First-principles data

| Formula | Case | Functional | Remark | Result |
|---|---|---|---|---|
| indium gallium oxide (amorphous, 2 In per 1 Ga) | O atom (neighbours Ga at 1.93 Å (which has 5 O), In at 2.13 Å (5 O), In at 2.14 Å (5 O); 2.8 Å from the defect) at an O vacancy (charge 0; the missing O was bonded to 2 In and 1 Ga; nearest metals Ga at 1.7 Å, In at 1.9 Å, In at 2.4 Å, In at 3.0 Å and Ga at 3.1 Å) | HSE06 on r2SCAN geometries | such values missed their lab check; a learned potential made the glass | ¹⁷O quadrupolar coupling constant C_Q 4.43 MHz; η (EFG) 0.26 |
| amorphous InGaZnO_x (In/Ga/Zn molar ratio 2/1/3) | O atom (bonded to 3 In and 1 Ga; 3.42 Å from the defect) at an O vacancy (charge +2; the missing O was bonded to 2 In and 1 Zn; nearest metals Zn at 2.4 Å, Zn at 2.6 Å, In at 2.7 Å, In at 3.0 Å and In at 3.1 Å) | LAK on r2SCAN geometries | such values missed their lab check; a learned potential made the glass | ¹⁷O quadrupolar coupling constant C_Q -3.48 MHz |
| amorphous InGaZnO_x (In/Ga/Zn molar ratio 10/1/1) | O atom (bonded to 3 In; 1.93 Å from the defect) at an O vacancy holding two H (charge +2; as one H on metal and a hydroxyl; the missing O was bonded to 3 In and 1 Ga; nearest metals Ga at 1.8 Å, In at 2.2 Å, In at 2.5 Å, In at 2.8 Å and In at 3.6 Å) | HSE06 on r2SCAN geometries | such values missed their lab check; a learned potential made the glass; includes a lasting rearrangement of the glass; the sign means little, as η is near 1 | ¹⁷O quadrupolar coupling constant C_Q -4.70 MHz |
| amorphous InGaZnO_x (In/Ga/Zn molar ratio 1/3/2) | O atom (bonded to 1 In, 1 Ga and 1 Zn at 1.83 to 2.24 Å), quenched, defect-free, sample ID 8 | LAK on r2SCAN geometries | such values missed their lab check; a learned potential made the glass | ¹⁷O quadrupolar coupling constant C_Q -4.89 MHz |
| indium zinc oxide (amorphous, 1 In per 5 Zn) | O atom (bonded to 1 In and 3 Zn; 3.60 Å from the defect) at interstitial H (charge -1; as H on metal; nearest metals Zn at 1.7 Å, Zn at 1.7 Å, Zn at 2.6 Å, In at 2.6 Å and In at 3.3 Å) | LAK on r2SCAN geometries | such values missed their lab check; a learned potential made the glass; usually not the lowest form at this charge | ¹⁷O quadrupolar coupling constant C_Q 2.50 MHz |
| amorphous InGaZnO_x (In/Ga/Zn molar ratio 1/4/1) | O atom (bonded to 2 Ga and 1 Zn; 3.30 Å from the defect) at an O vacancy holding one H (charge +1; as H on metal; the missing O was bonded to 2 Ga and 1 Zn; nearest metals Ga at 1.7 Å, Ga at 2.2 Å, Zn at 2.7 Å, Ga at 2.9 Å and Ga at 3.5 Å) | HSE06 on r2SCAN geometries | such values missed their lab check; a learned potential made the glass | ¹⁷O quadrupolar coupling constant C_Q 3.34 MHz |
| amorphous In-Ga-Zn oxide (In:Ga:Zn = 3:2:1) | O atom (bonded to 2 In and 1 Ga at 1.82 to 2.16 Å), defect-free, quenched sample 6 | LAK on r2SCAN geometries | such values missed their lab check; a learned potential made the glass | ¹⁷O quadrupolar coupling constant C_Q 4.41 MHz |
| gallium zinc oxide (amorphous, 2 Ga per 1 Zn) | O atom (bonded to 3 Ga; 3.97 Å from the defect) at an O vacancy (charge 0; the missing O was bonded to 2 Ga and 2 Zn; nearest metals Zn at 1.6 Å, Zn at 1.6 Å, Ga at 1.9 Å, Ga at 2.5 Å and Ga at 3.5 Å) | LAK on r2SCAN geometries | such values missed their lab check; a learned potential made the glass | ¹⁷O quadrupolar coupling constant C_Q 4.99 MHz |